Task: estimate the PBEsol result for Sc2InYN4 (R3m).
Answer: low-frequency dielectric constant 50.2

Q: What does r2SCAN give for tetragonal antimony (I4/mmm) (remark: doubtful: the k-mesh, or the interpolation on it, may be too coarse)?
A: The avg. NN distance r<sub>NN</sub> is 3.118 angstrom, the lattice parameter a is 3.118 angstrom and the cell length c is 5.748 angstrom.

Task: estimate the r2SCAN result for triclinic Zn<sub>4</sub>Cd<sub>2</sub>Se<sub>4</sub>STe (P1).
Answer: V/N 25.0 Å³ per atom

Task: estimate the r2SCAN+D3(BJ) result for cubic RhAsSe (P2<sub>1</sub>3).
Answer: calculated minimum direct energy gap 1.583 eV

Task: estimate the HSE06 result for rhombohedral ordered Si<sub>0.5</sub>Ge<sub>0.125</sub>Sn<sub>0.375</sub> (R3m) ((0001) biaxial strain, ε = -1%).
Answer: V/N 25.2 Å³ per atom

Q: What does HISS give for triclinic ordered Ga<sub>2</sub>Te<sub>1.5</sub>Se<sub>1.5</sub> (P1) (at a pressure of 6 GPa)?
A: The calculated band-gap energy is 2.05 eV.

Task: estimate the r2SCAN result for tetragonal V<sub>2</sub>WTaGe<sub>2</sub> (P4mm).
Answer: V/N 14.8 Å³ per atom

Q: What does SevenNet-0 (machine-learned potential) give for CdSnAsSb (Cc)?
A: The V/N is 32.6 Å³ per atom.

Task: estimate the TM result for hexagonal RuSi<sub>2</sub>Al<sub>6</sub> (P-62m).
Answer: enthalpy of formation -0.19 eV per atom

Task: estimate the BEEF-vdW result for cubic AlZn<sub>3</sub> (Pm-3m).
Answer: mean density of states in a window of roughly ±0.4 eV centred on E<sub>F</sub> 0.296 states/eV per atom

Q: What does PBE0 give for rhombohedral calcium titanate (R-3)?
A: The calculated minimum direct energy gap is 6.264 eV.
Experimentally, CaTiO3 (orthorhombic perovskite, Pnma) has a smallest direct gap of 3.5 eV (Gamma-Gamma, approximate).

Task: estimate the AM05 result for rhombohedral LaNa<sub>2</sub>AgI<sub>6</sub> (R3) (remark: doubtful: it includes the strain energy of another functional's geometry).
Answer: enthalpy of formation -1.18 eV per atom